Computed values

- InGa₃Al₂N₆ [Cm], biaxially strained by +2% in the (001) plane: PET-OMat-S+D3(BJ) (machine-learned potential) volume per atom 12 Å3/atom